Hf4N3 (C2/m) by r²SCAN → density 13.58 g/cc, energy relative to the most stable decomposition products 43 meV per atom, energy of cohesion 7.34 eV per atom, electronic DOS g(E$_F$) 0.35 per eV per atom
TaBr4Cl (P-1) by HSE06 → ΔE$_f$ -1.14 eV per atom
CoBa$_2$Si$_2$O$_7$ (P-42$_1$m, No. 113) by r2SCAN+U, with HSE06's ε∞ → static relative permittivity 8.2
ZrPbO$_4$ (P2/c, No. 13) by PBEsol → ΔE$_f$ -2.15 eV per atom
Sc5GeTe4 (I4/m) by Ziman's formula (on r2SCAN's electron-phonon coupling, with PBEsol's spin-orbit correction) → temperature coefficient of the phonon-limited resistivity at room temperature (r2SCAN, with any spin-orbit correction) 0.360 % per K
cubic Ti$_2$C by r²SCAN → shear modulus 80 GPa, Young's modulus 203 GPa
Bi$_3$NdO$_6$ (R3, No. 146) by r2SCANh (remark: 4f moments left out) → net magnetic moment μ 0.00 μ_B/atom
Sr$_2$Zn$_3$P$_2$O$_{14}$Te$_2$ (P2$_1$/c, No. 14) by r2SCANh → volume per atom 13.6 Å³ per atom
VMg$_3$O$_4$ (Pm-3m, No. 221) by r2SCAN+U, with HSE06's ε∞ → static relative permittivity 9.7
ZrSc$_4$N$_5$ (I4/m, No. 87) by r²SCAN → shear modulus 174 GPa, Young's modulus 414 GPa
Al$_4$Y$_2$Sr$_6$O$_{15}$ (C2, No. 5) by r2SCANh → calculated electronic band gap 5.66 eV
Nb$_4$N$_5$ (I4/m, No. 87) by r2SCAN+rVV10 → ΔE$_f$ -1.31 eV per atom
NaPtGaO4 (Imma), temperature: 300 by HSE06 → HSE06 BTE lattice thermal conductivity κ$_L$ in the best-conducting direction at room temperature 33.76 W/(m K), average isotopically pure lattice thermal conductivity at room temperature (BTE, HSE06) 24.24 W/(m K), relative weight of the four-phonon channel in the scattering of phonons that carry heat, from HSE06-based Boltzmann transport at room temperature 4.0 %, thermal-conductivity-weighted median phonon mean free path at room temperature from HSE06 BTE calculations 122.1 nm, BTE-calculated a-axis lattice thermal conductivity κ$_L$ at room temperature at the HSE06 level 18.80 W/(m K), κ$_L$ along b at room temperature (BTE, HSE06) 33.76 W/(m K)
RhLaSe$_3$ (Pnma, No. 62) by HSE06 → calculated electronic band gap 0.71 eV
Bi$_2$Au$_6$Ca (P3m1, No. 156) by r²SCAN → ΔE$_f$ -0.28 eV per atom
Zn$_5$Sr (Pnma, No. 62) by r²SCAN → net magnetic moment μ 0.00 μ_B/atom